crystal & space group & case & functional & result \\
\hline
orthorhombic ordered SrMg0.25Zn0.75 & Pmm2 & - & HSE06 & D(E) averaged from about 0.4 eV below to about 0.4 eV above EF 0.748 states/eV per atom \\
rhombohedral F6 Mg1 Mo1 & R-3 & neutral point defect V(Mg), 32-atom simulation cell & MGGAC & D(E) averaged from about 0.4 eV below to about 0.4 eV above EF 0.387 states/eV per atom; spin polarization near the Fermi level 99.92 %; total spin moment per cell 6.001 μB; maximum local spin moment 1.895 μB \\
tetragonal Co5 Se8 & I-4m2 & neutral point defect O(i), 26-atom simulation cell & LDA & D(E) averaged from about 0.4 eV below to about 0.4 eV above EF 0.730 states/eV per atom \\
tetragonal Au2 Ge2 La1 & I4/mmm & point defect Pd(Au), 1/10 substitution & r2SCAN+SOC & D(E) averaged from about 0.4 eV below to about 0.4 eV above EF 0.299 states/eV per atom \\
monoclinic Al1 As4 In6 P3 & Cm & neutral point defect V(P) (site 2 of 3), 42-atom simulation cell & PBEsol & D(E) averaged from about 0.4 eV below to about 0.4 eV above EF 0.409 states/eV per atom \\
tetragonal Rh3 Zn1 & I4/mmm & neutral point defect O(i), 32-atom simulation cell & HSE06 & D(E) averaged from about 0.4 eV below to about 0.4 eV above EF 0.501 states/eV per atom \\
orthorhombic Cu4 Ni1 Pt3 & Amm2 & - & r²SCAN & D(E) averaged from about 0.4 eV below to about 0.4 eV above EF 0.769 states/eV per atom; spin polarization near the Fermi level -30.64 %; maximum local spin moment 0.686 μB \\
tetragonal C2 Hf3 N3 Zr2 & I4mm & - & PBEsol & D(E) averaged from about 0.4 eV below to about 0.4 eV above EF 0.250 states/eV per atom \\